First-principles data

La4SOSe4 (Amm2, orthorhombic) | Hartree-Fock | median energy of the optical transitions: 11.86 eV
wurtz-stannite Li2CdGeO4 | r2SCAN meta-GGA | median energy of the optical transitions: 9.985 eV
Ca9Te2SeC9 (P-62m, hexagonal) | HSE06 hybrid DFT | median energy of the optical transitions: 5.946 eV
SrCdH4F8 (F222, orthorhombic) | TPSSh | median energy of the optical transitions: 16.96 eV
NaTeAsO5 (P-1, triclinic) | DFT (PBEsol) | median energy of the optical transitions: 6.988 eV
InTaO4 (I41md), neutral O vacancy (next to 2 In and 1 Ta), 24-atom cell | r2SCAN meta-GGA | median energy of the optical transitions: 6.591 eV
SnSeTe (C2, monoclinic) | GW (G₀W₀@r2SCAN) | median energy of the optical transitions: 2.302 eV
Ca2MgTe2S (Immm) | HSE06 hybrid DFT | median energy of the optical transitions: 6.030 eV
GaAl2N3 (Cc, monoclinic) | DFT (PBEsol) | median energy of the optical transitions: 7.920 eV
Ca2MgV2O8 (R-3m) | HSE06 hybrid DFT | median energy of the optical transitions: 9.212 eV
monoclinic Ba2BiSbO6 | DFT (PBEsol) | median energy of the optical transitions: 6.662 eV | energy of mixing from BaBiO3 and BaSbO3 in the P-1 structure: -117.5 meV/atom
BaGa2B2O7 (R32, rhombohedral) | DFT (PBEsol) | median energy of the optical transitions: 10.61 eV
HfTiSnS6 (Cm, monoclinic) | r2SCAN0 | median energy of the optical transitions: 6.154 eV
MgPtO3 (R3c) | SCAN | median energy of the optical transitions: 4.498 eV
beta-MgMoO4 (C2/m), Zn substituting for Mg (site 2 of 2), 1 in 4 | EV93 | median energy of the optical transitions: 7.250 eV
sodium thioarsenate (Pmn21, orthorhombic) | DFT (PBEsol) | median energy of the optical transitions: 6.239 eV